HSE gives AlBP₂ (space group P3m1, no. 156) (-1% uniaxial strain parallel to [112̄0]) a calculated VBM–CBM gap of 1.07 eV.
PBEsol+D3 predicts that AgAuBr2Cl2 (space group P-1) has a calculated VBM–CBM gap of 0.19 eV.